Within PBEsol, tetragonal BaTiO3 [P4mm] (+1.5% biaxial strain in the (100) plane, other dimensions held) is found to have a mean NN distance of 2.085 Å, a shortest center-to-vertex distance in the Ti coordination polyhedron of 1.818 Å and a maximum first-shell Ti–neighbour separation r$_{max}$ of 2.295 Å.
O$_{5}$TiW [No. 9] (+2.4% biaxial strain parallel to (100), zero out-of-plane strain) was studied in PBE, where its mean NN distance equals 1.817 Å, its shortest center-to-vertex distance in the W coordination polyhedron equals 1.775 Å and its maximum first-shell W–neighbour separation r$_{max}$ equals 2.235 Å.
NbS$_{8}$W$_{3}$ [No. 25] (lattice parameters set to NbW$_{3}$Se$_{8}$ values) was studied in rev-vdW-DF2, where its mean NN distance equals 2.452 Å and its average of the 3 shortest interatomic distances from the S site equals 2.462 Å.
Within PBE, ordered Cd$_{0.5}$Hg$_{0.5}$S [No. 25] (-3% biaxial strain parallel to (100), zero out-of-plane strain) is found to have a mean NN distance of 2.528 Å, a shortest center-to-vertex distance in the Cd coordination polyhedron of 2.520 Å and a maximum first-shell Cd–neighbour separation r$_{max}$ of 2.523 Å.
Within PBE, a sheet of Sb2S3 is found to have a mean NN distance of 2.725 Å, a thickness d from the bottommost to the topmost atom of 6.512 Å, a length of lattice vector a of 3.921 Å and an average of the 6 shortest interatomic distances from the Sb site of 2.793 Å.
O$_{5}$SnW [No. 26] (lattice parameters set to TiWO$_{5}$ values) was studied in PBEsol, where its mean NN distance equals 1.862 Å and its average of the 5 shortest interatomic distances from the Sn site equals 2.011 Å.
A 2D slab of AuBr (both in-plane lattice constants changed by +2%) was studied in PBE, where its mean NN distance equals 2.479 Å, its thickness d from the bottommost to the topmost atom equals 3.914 Å, its shortest center-to-vertex distance in the Br coordination polyhedron equals 2.479 Å and its maximum first-shell Br–neighbour separation r$_{max}$ equals 2.479 Å.
Within PBEsol, a 2D slab of HfPt$_{3}$Se$_{8}$ (both in-plane lattice constants changed by +0.8%) is found to have a mean NN distance of 2.522 Å, a thickness d from the bottommost to the topmost atom of 3.154 Å, a shortest center-to-vertex distance in the Hf coordination polyhedron of 2.662 Å and a maximum first-shell Hf–neighbour separation r$_{max}$ of 2.669 Å.
Within r2SCAN, Al$_{2}$O$_{6}$SrTi [No. 123] (lattice parameters set to SrFe$_{2}$TiO$_{6}$ values) is found to have a mean NN distance of 2.012 Å and an average of the 6 shortest interatomic distances from the Al site of 1.894 Å.
Within PBEsol, a 2D slab of Br$_{4}$CaZn is found to have a mean NN distance of 2.667 Å, a thickness d from the bottommost to the topmost atom of 3.114 Å, a length of lattice vector a of 3.922 Å, a unit-cell parameter b of 6.903 Å and an average of the 6 shortest interatomic distances from the Ca site of 2.852 Å.
Within PBEsol, ordered Hf$_{0.5}$Ti$_{0.5}$WMo [No. 44] (+2% biaxial strain parallel to (001), zero out-of-plane strain) is found to have a mean NN distance of 2.801 Å, a shortest center-to-vertex distance in the W coordination polyhedron of 2.655 Å and a maximum first-shell W–neighbour separation r$_{max}$ of 2.702 Å.
Hf$_{2}$O$_{8}$SiZr [No. 38] (lattice parameters set to Hf$_{2}$ZrTiO$_{8}$ values) was studied in PBEsol, where its mean NN distance equals 1.939 Å and its average of the 4 shortest interatomic distances from the Si site equals 1.849 Å.
Al$_{2}$C$_{4}$Nb$_{3}$Ti$_{3}$ [No. 164] (+3% biaxial strain parallel to (0001), zero out-of-plane strain) was studied in PBEsol, where its mean NN distance equals 2.284 Å, its shortest center-to-vertex distance in the Ti coordination polyhedron equals 2.109 Å and its maximum first-shell Ti–neighbour separation r$_{max}$ equals 2.224 Å.
NiPS3 [C2/m] (+3.6% shear strain between [010] and [001]) was studied in rev-vdW-DF2, where its mean NN distance equals 2.123 Å, its shortest center-to-vertex distance in the S coordination polyhedron equals 2.048 Å and its maximum first-shell S–neighbour separation r$_{max}$ equals 2.053 Å.
Within PBE, N$_{2}$NbV [No. 187] (+3% biaxial strain parallel to (11$\bar{2}$0), zero out-of-plane strain) is found to have a mean NN distance of 2.154 Å, a shortest center-to-vertex distance in the N coordination polyhedron of 2.130 Å and a maximum first-shell N–neighbour separation r$_{max}$ of 2.246 Å.
CuN$_{2}$RbV [No. 115] (lattice parameters set to KCuVN$_{2}$ values) was studied in PBEsol, where its mean NN distance equals 2.125 Å and its average of the 6 shortest interatomic distances from the Rb site equals 2.872 Å.
AlO$_{4}$P [No. 82] (+2% biaxial strain parallel to (001), zero out-of-plane strain) was studied in r2SCAN, where its mean NN distance equals 1.562 Å, its shortest center-to-vertex distance in the O coordination polyhedron equals 1.527 Å and its maximum first-shell O–neighbour separation r$_{max}$ equals 1.527 Å.
CrNi$_{3}$ [No. 166] (-3.6% biaxial strain parallel to (0001), zero out-of-plane strain) was studied in PBE, where its mean NN distance equals 2.400 Å, its shortest center-to-vertex distance in the Ni coordination polyhedron equals 2.400 Å and its maximum first-shell Ni–neighbour separation r$_{max}$ equals 2.478 Å.
Within PBEsol, MnSe [No. 194] (+1.5% biaxial strain parallel to (10$\bar{1}$0), zero out-of-plane strain) is found to have a mean NN distance of 2.623 Å, a shortest center-to-vertex distance in the Se coordination polyhedron of 2.623 Å and a maximum first-shell Se–neighbour separation r$_{max}$ of 2.638 Å.
Within PBEsol, Sc3Y2N5 [I4/mmm] (on the lattice of Sc3In2N5) is found to have a mean NN distance of 2.201 Å and an average of the 6 shortest interatomic distances from the Y site of 2.310 Å.
Within PBEsol, a 2D slab of BiGaTe$_{3}$ (lattice parameters set to BiSbTe$_{3}$ values) is found to have a mean NN distance of 2.746 Å, a thickness d from the bottommost to the topmost atom of 4.284 Å and an average Ga-site bond length (first coordination sphere) of 2.758 Å.
wurtzite CuCl [P63mc] (+3% biaxial strain in the (0001) plane, other dimensions held) was studied in PBEsol, where its mean NN distance equals 2.328 Å, its shortest center-to-vertex distance in the Cl coordination polyhedron equals 2.328 Å and its maximum first-shell Cl–neighbour separation r$_{max}$ equals 2.341 Å.
Within PBE, AsNbSe$_{4}$ [No. 65] (lattice parameters set to SbNbSe$_{4}$ values) is found to have a mean NN distance of 2.650 Å and an average of the 6 shortest interatomic distances from the As site of 2.777 Å.
A 2D slab of ordered ScAsSe$_{0.5}$S$_{1.5}$Te (lattice parameters set to Sc$_{2}$Sb$_{2}$SeS$_{3}$Te$_{2}$ values) was studied in PBEsol, where its mean NN distance equals 2.480 Å and its thickness d from the bottommost to the topmost atom equals 6.508 Å.
Within PBE, Ni$_{2}$RuSi$_{6}$ [No. 164] (applied [11$\bar{2}$0]–[1$\bar{1}$00] shear of +3%) is found to have a mean NN distance of 2.365 Å, a shortest center-to-vertex distance in the Si coordination polyhedron of 2.338 Å and a maximum first-shell Si–neighbour separation r$_{max}$ of 2.951 Å.
A sheet of TaSbBr was studied in PBE, where its mean NN distance equals 2.758 Å, its thickness d from the bottommost to the topmost atom equals 4.089 Å, its length of lattice vector a equals 3.311 Å and its average of the 3 shortest interatomic distances from the Sb site equals 2.933 Å.
ordered GaP$_{0.75}$As$_{0.25}$ [No. 115] (lattice parameters set to In$_{4}$P$_{3}$As values) was studied in PBE, where its mean NN distance equals 2.596 Å and its average of the 4 shortest interatomic distances from the Ga site equals 2.605 Å.
AsBrCuGa [No. 24] (lattice parameters set to CuGaAsCl values) was studied in PBE, where its mean NN distance equals 2.413 Å and its average of the 4 shortest interatomic distances from the Br site equals 2.628 Å.
AsBiGa$_{2}$ [No. 115] (lattice parameters set to In$_{2}$AsBi values) was studied in r2SCAN, where its mean NN distance equals 2.935 Å and its average of the 8 shortest interatomic distances from the Ga site equals 3.194 Å.
Within PBEsol, a 2D slab of S$_{2}$SnTaTe$_{2}$ is found to have a mean NN distance of 2.611 Å, a thickness d from the bottommost to the topmost atom of 3.792 Å, a length of lattice vector a of 3.538 Å, a unit-cell parameter b of 6.956 Å and an average of the 6 shortest interatomic distances from the Sn site of 2.873 Å.
N$_{8}$Si$_{3}$Ti$_{3}$ [No. 174] (lattice parameters set to Ge$_{3}$Si$_{3}$N$_{8}$ values) was studied in PBEsol, where its mean NN distance equals 1.762 Å and its average of the 4 shortest interatomic distances from the Ti site equals 1.869 Å.
cubic SrTiO3 [Pm-3m] (+2.4% biaxial strain in the (110) plane, other dimensions held) was studied in PBEsol, where its mean NN distance equals 2.133 Å, its shortest center-to-vertex distance in the O coordination polyhedron equals 1.971 Å and its maximum first-shell O–neighbour separation r$_{max}$ equals 1.995 Å.